Q: What does r2SCAN give for orthorhombic strontium copper oxide (Sr2Cu2O5) in #55?
A: The vibrational free energy (50 K) is 52 meV/atom, the vibrational free energy (100 K) is 50 meV/atom, the vibrational free energy (200 K) is 39 meV/atom, the vibrational free energy (298 K) is 19 meV/atom, the vibrational free energy (600 K) is -81 meV/atom and the vibrational free energy (1000 K) is -271 meV/atom.

Q: What does r2SCAN give for orthorhombic SrBiO2Cl in #63?
A: The vibrational free energy (50 K) is 42 meV/atom, the vibrational free energy (100 K) is 38 meV/atom, the vibrational free energy (200 K) is 21 meV/atom, the vibrational free energy (298 K) is -6 meV/atom, the vibrational free energy (600 K) is -130 meV/atom and the vibrational free energy (1000 K) is -352 meV/atom.